First-principles data

hybrid DFT (HSE06) run on tetragonal Ag4HfSc (P4/mmm, #123) finished: electronic DOS in a window of about ±0.2 eV centered on the Fermi energy = 0.367 states/eV per atom
DFT-PBEsol run on tetragonal Ir2SiZn (P4/mmm, #123) finished: electronic DOS in a window of about ±0.2 eV centered on the Fermi energy = 0.342 states/eV per atom, G_VRH = 92.84 GPa, isotropic Young's modulus in the Voigt–Reuss–Hill (VRH) scheme = 246.6 GPa, C11 = 454.6 GPa, C12 = 130.0 GPa, C13 = 187.2 GPa
hybrid DFT (HSE06) run on Ba2Li (I4/mcm) finished: electronic DOS in a window of about ±0.2 eV centered on the Fermi energy = 1.271 states/eV per atom, G_VRH = 4.62 GPa, isotropic Young's modulus in the Voigt–Reuss–Hill (VRH) scheme = 11.74 GPa, C11 = 14.21 GPa, C12 = 6.16 GPa, C13 = 5.88 GPa
DFT-PBEsol run on GeSi7C2 (R3m), -1% biaxial strain in the (0001) plane finished: electronic DOS in a window of about ±0.2 eV centered on the Fermi energy = 0.136 states/eV per atom, elastic strain energy = 1.645 meV/atom, average in-plane stress (σxx + σyy)/2 (tensile > 0) = -1.730 GPa
hybrid DFT (HSE06) run on Ag2Si (R-3m), on the lattice of Li2Si finished: electronic DOS in a window of about ±0.2 eV centered on the Fermi energy = 0.184 states/eV per atom
PBEsol+SOC run on tetragonal AgRu2Ta (I-4m2, #119) finished: electronic DOS in a window of about ±0.2 eV centered on the Fermi energy = 1.241 states/eV per atom
HSE12s run on Ga4AlN4Sb (R3m) finished: electronic DOS in a window of about ±0.2 eV centered on the Fermi energy = 0.091 states/eV per atom
LDA (VWN) run on orthorhombic AgPtZn2 (Pmmm, #47) finished: electronic DOS in a window of about ±0.2 eV centered on the Fermi energy = 0.308 states/eV per atom, avg. Fermi velocity vF = 9.303 10⁵ m/s
DFT-PBEsol run on Co2ZnGe2 (P-3m1) finished: electronic DOS in a window of about ±0.2 eV centered on the Fermi energy = 0.660 states/eV per atom, G_VRH = 67.24 GPa, isotropic Young's modulus in the Voigt–Reuss–Hill (VRH) scheme = 176.6 GPa, C11 = 234.2 GPa, C12 = 98.91 GPa, C13 = 106.7 GPa
DFT-PBEsol run on Sr2RuAlO6 (Fm-3m), +1% biaxial strain in the (001) plane (remark: not the ground state) finished: electronic DOS in a window of about ±0.2 eV centered on the Fermi energy = 0.316 states/eV per atom, spin polarisation in the vicinity of the Fermi level = 10.75 %, maximum atom-resolved spin moment = 1.333 μB, elastic strain energy = 2.234 meV/atom, average in-plane stress (σxx + σyy)/2 (tensile > 0) = 3.162 GPa
hybrid DFT (HSE06) run on orthorhombic Ge4Sn (Imma, #74), +2.4% biaxial strain in the (100) plane finished: electronic DOS in a window of about ±0.2 eV centered on the Fermi energy = 0.032 states/eV per atom, elastic strain energy = 12.57 meV/atom, average in-plane stress (σxx + σyy)/2 (tensile > 0) = 3.125 GPa
r2SCAN+SOC run on orthorhombic GePb4Sn3 (Amm2, #38), -2.4% biaxial strain in the (010) plane finished: electronic DOS in a window of about ±0.2 eV centered on the Fermi energy = 0.128 states/eV per atom, elastic strain energy = 9.043 meV/atom, average in-plane stress (σxx + σyy)/2 (tensile > 0) = -1.657 GPa
DFT (r2SCAN) run on LuOs2Al2B (P4/mmm) finished: electronic DOS in a window of about ±0.2 eV centered on the Fermi energy = 0.330 states/eV per atom, G_VRH = 99.39 GPa, isotropic Young's modulus in the Voigt–Reuss–Hill (VRH) scheme = 250.7 GPa, C11 = 427.0 GPa, C12 = 96.06 GPa, C13 = 68.01 GPa
vdW-DF2 run on rhombohedral CdF6Ga (R-3, #148) finished: electronic DOS in a window of about ±0.2 eV centered on the Fermi energy = 1.193 states/eV per atom
r2SCAN+D3(BJ) run on monoclinic MoP2 (C2/m, #12), -1.5% biaxial strain in the (001) plane finished: electronic DOS in a window of about ±0.2 eV centered on the Fermi energy = 0.184 states/eV per atom, elastic strain energy = 7.748 meV/atom, average in-plane stress (σxx + σyy)/2 (tensile > 0) = -6.040 GPa
DFT-PBEsol run on trigonal BaBi2LaNi2 (P-3m1, #164) finished: electronic DOS in a window of about ±0.2 eV centered on the Fermi energy = 0.850 states/eV per atom, G_VRH = 21.11 GPa, isotropic Young's modulus in the Voigt–Reuss–Hill (VRH) scheme = 56.93 GPa, C11 = 100.1 GPa, C12 = 72.31 GPa, C13 = 42.75 GPa
DFT (LDA) run on TaVMoS6 (P3m1) finished: electronic DOS in a window of about ±0.2 eV centered on the Fermi energy = 0.537 states/eV per atom, spin polarisation in the vicinity of the Fermi level = -17.74 %, maximum atom-resolved spin moment = 0.602 μB
rVV10 run on monoclinic Te4TiZr (C2/m, #12), +1.2% uniaxial strain along [100] finished: electronic DOS in a window of about ±0.2 eV centered on the Fermi energy = 0.412 states/eV per atom, elastic strain energy = 0.481 meV/atom, σ_uniaxial (tensile > 0) = 0.405 GPa
HISS run on hexagonal Be5Zr (P6/mmm, #191) finished: electronic DOS in a window of about ±0.2 eV centered on the Fermi energy = 0.195 states/eV per atom
HSEsol run on Cu3Au-type Ir3Sc finished: electronic DOS in a window of about ±0.2 eV centered on the Fermi energy = 0.783 states/eV per atom, avg. Fermi velocity vF = 4.653 10⁵ m/s
DFT-PBEsol run on trigonal AgPt2 (P-3m1, #164) finished: electronic DOS in a window of about ±0.2 eV centered on the Fermi energy = 1.031 states/eV per atom, avg. Fermi velocity vF = 4.470 10⁵ m/s, directionally averaged bare plasma frequency = 7.103 eV, bare in-plane plasma frequency ωp,ab = 7.703 eV, intraband plasma frequency ωp (E ∥ c) = 5.715 eV, ρ0λ averaged over transport directions = 6.119 10⁻¹⁶ Ω m²
HISS run on hexagonal Cu6GePd (P-6m2, #187) finished: electronic DOS in a window of about ±0.2 eV centered on the Fermi energy = 0.227 states/eV per atom
LDA+SOC run on BSe (P63mc) finished: electronic DOS in a window of about ±0.2 eV centered on the Fermi energy = 0.373 states/eV per atom, avg. Fermi velocity vF = 6.248 10⁵ m/s
HISS run on TaAl2 (Pmmn) finished: electronic DOS in a window of about ±0.2 eV centered on the Fermi energy = 0.384 states/eV per atom